Calculated properties

r²SCAN predicts that an As atom occupying an O lattice site in α-Al₂O₃ (space group R3̄c, #167) (net spin moment: 1 μB for charge 0, 0 μB for charge -1) (remark: such barriers missed their lab check, and real ones can be far lower) has a ΔEb for electron capture, q = 0 (classical, from potential energy curves along the configuration coordinate) of 0.94 eV, a non-radiative electron-capture barrier by Marcus theory, starting from charge state 0 of 0.96 eV, a classical hole capture barrier at charge -1 from the configuration coordinate diagram of 1.91 eV and a Marcus activation energy for hole capture by the defect in charge state -1 of 1.67 eV.
HSE06 ΔSCF on r2SCAN+rVV10 geometries gives a C atom (in C2H6InO3; bonded to 2 H, O and In) of the adsorbed product of the step O-InMe2* + O3 → O-InMe(CH2-OOOH)* (earlier: InMe3 binds at O-H and loses Me as CH4) on bixbyite-phase In₂O₃(111) after hydroxylation, with 3.4 OH/nm² in bridging positions (adsorption density 0.56 nm⁻²) (remark: not checked against measurements; the product may have lower forms) a C 1s binding energy shift with respect to C bound to 3 H and one In in gaseous trimethylindium of 0.53 eV.
r²SCAN gives an O atom (bonded to 2 Ga and 1 Zn; to 2 Ga and 2 Zn without the defect; 3.51 Å from the defect) at interstitial H (charge +1; as a hydroxyl; nearest metals Zn at 2.4 Å, Zn at 2.4 Å, Zn at 2.4 Å, Zn at 2.6 Å and In at 2.7 Å) in non-crystalline In–Ga–Zn oxide with [In]:[Ga]:[Zn] = 1:1:4 (remark: such values missed their lab check; a learned potential made the glass; includes a lasting rearrangement of the glass) a C_Q (e²qQ/h) of ¹⁷O of 4.36 MHz and an asymmetry parameter η of the electric field gradient tensor of 0.89.
harmonic transition-state theory on rev-vdW-DF2 gives Co(CH₂CHCH₂)(CO)₃(ads) → Co(CH₂CHCH₂)(CO)₂(ads) + CO(ads) on the Si-terminated (111) surface of CoSi₂ at a CH₃ precoverage of 5.4 nm⁻² (1.49 nm² surface supercell) (remark: this method missed its lab check on clean surfaces' barriers; the surface itself rearranges; only an estimate, as no saddle converged; may be too fast, as any rise to the separated fragments isn't counted) a base-10 logarithm of the forward reaction rate constant in s⁻¹ at 200 °C of 2.1, a base-10 logarithm of the forward reaction rate constant in s⁻¹ at 300 °C of 4.0 and a base-10 logarithm of the forward reaction rate constant in s⁻¹ at 400 °C of 5.4.
r2SCAN+rVV10 gives the reaction Y* + 3 F* + 2 SiH4(g) → Y vacancy + YH2F(g) + 2 SiH3F(g) at a top Y atom (originally bonded to 3 O and 3 F) on F-covered bixbyite Y₂O₃(111) with 3.1 F atoms per nm² (surface unit cell of 1.94 nm²) (remark: this method missed its lab check on which materials etch) a total reaction energy per atom removed of 11.32 eV.
HSE predicts that an O-vacancy center plus extra F in the near-interface region of the GeO₂/Ge(001) structure (z = 0.4 Å into amorphous GeO₂, with z = 0 at interface 1) (remark: one site in one model; not checked against measurements) has a F dissociation energy to an interstitial site 4.5 Å into a-GeO₂, EF at the Ge VBM (positive if bound) of 1.88 eV, a binding energy of F relative to an interstitial F 4.5 Å into the amorphous GeO₂, EF at midgap of Ge (positive = bound) of 1.21 eV and a fluorine binding energy relative to the interstitial 4.5 Å inside amorphous GeO₂, with the Fermi level at the germanium conduction band minimum (positive if bound) of 0.80 eV.
r²SCAN predicts that wurtzite AlN with Y on 33.3% of the cation sites ((0001) film at +2% biaxial strain, one quasi-random Al32Y16N48 cell, lowest unconstrained path found for polarization reversal in 48 formula units) (remark: not checked against measurements) has a ferroelectric switching barrier of 30.3 meV per formula unit.
ωB97M-V/SMD//B3LYP-D4 predicts that the second intermediate for Si-N bond breaking in Si3N4 wet etching by aqueous H₃PO₄ (cluster model SiF₃-N(SiH₃)₂) (6 further explicit waters, etchant at 1 mol/L, associative path; at this point: adduct) has a Wiberg bond index (WBI) for the Si-N bond to the departing group of 0.46, an IAO partial charge of the central Si of 2.00 e, a leaving-nitrogen IAO charge of -1.12 e and a WBI of the newly formed Si–O bond of 0.65.
PBEsol ΔSCF on r2SCAN+rVV10 geometries predicts that a C atom (bonded to 3 H and C; one of 2 alike) of intact adsorbed acetylacetone (enol) on bare Cu2O(111) (coverage 0.81 per nm²) (remark: its lab check passed, but had no case like this; another termination may be more stable; the surface is metastable, as it has a lower form; includes a rearrangement of the slab) has a C 1s core-level binding energy (CLBE, from the surface's pre-adsorption vacuum level, aligned to one measured peak) of 290.42 eV.
r2SCAN with HSE06 band edges + a polaron self-interaction correction gives a Ta atom occupying a Zn lattice site in tetragonal Zn₂SnO₄ (space group P4₁22, #91) (site 4a, first coordination shell 6 × O, average site–O distance 2.13 Å) (remark: a lower state may be missing; an unsure finite-size correction; such peaks were too low in GaN) a peak photon energy emitted if hole capture by the +2 charge state is radiative of 1.85 eV.
G0W0@ωB97X-D3(BJ)//ωB97X-D3(BJ) predicts that gaseous GaFBr2 (name: dibromofluorogallium) (remark: not checked against measurements) has an IE of occupied level 8, numbered from the top with degenerate levels merged of 16.8 eV, an IE of occupied level 9, numbered from the top with degenerate levels merged of 24.6 eV, an IE of occupied level 10, numbered from the top with degenerate levels merged of 24.9 eV, an IE of occupied level 11, numbered from the top with degenerate levels merged of 28.4 eV and an IE of occupied level 12, numbered from the top with degenerate levels merged of 36.0 eV.
harmonic transition-state theory on r2SCAN+rVV10//rev-vdW-DF2 predicts that the dissociation of adsorbed Si₃H₈ into adsorbed SiH₃SiH₂SiH₂ and H on Co/Si-terminated CoSi(100) at a preadsorbed Si coverage of 13.7 nm⁻² (1.17 nm² surface supercell) (remark: the same calculation in rev-vdW-DF2 missed its lab check on clean surfaces' barriers; the slab's lower magnetic state isn't used) has a base-10 logarithm of the forward reaction rate constant in s⁻¹ at 200 °C of 5.2, a base-10 logarithm of the forward reaction rate constant in s⁻¹ at 300 °C of 6.4, a base-10 logarithm of the forward reaction rate constant in s⁻¹ at 400 °C of 7.2, a lg(k_rev/s⁻¹) at 300 °C, site-normalised, unit coverages of -2.3 and a log10 of the reactive sticking probability at 300 °C of -5.6.
PBEsol ΔSCF on r2SCAN geometries predicts that As on B's site next to interstitial H in cubic BAs (space group F-43m) (charge +1, atom: B with 4 As at 2.06 to 2.08 Å, 3.4 Å from the defect) (remark: such values missed their lab check, which had only other elements; one k-point can split like atoms by about 0.3 eV) has a binding-energy shift of the B 1s photoemission peak from its position in the defect-free material of 0.46 eV.
RPBE//rev-vdW-DF2 predicts that the reaction Zr(CH3)2(Cp)* → Zr(CH3)2* + (Cp)* on Si-terminated ZrSi2(021) (axes c < a < b) (remark: this method puts whole depositions too far uphill) has a reaction energy for separately adsorbed reactants and products of 0.91 eV.
ωB97M-V//ωB97X-D3(BJ) gives the reactant complex (RC) of the protolysis Sc(CH₃O)₂Br(g) + CH₃OH(g) → Sc(CH₃O)₃(g) + HBr(g) (multiplicity: singlet) (remark: not checked against measurements) a ΔH_298 with respect to the isolated reactants of -109.6 kJ/mol.
rev-vdW-DF2 gives the step Ru(CH₃C(CH)C(CH₂)CH₃)* → Ru* + CH₃C(CH)C(CH₂)CH₃* on the Al/Ru-terminated RuAl(110) surface (remark: this method missed its lab check) an energy barrier for the surface reaction from the adsorbed initial state of 0.83 eV.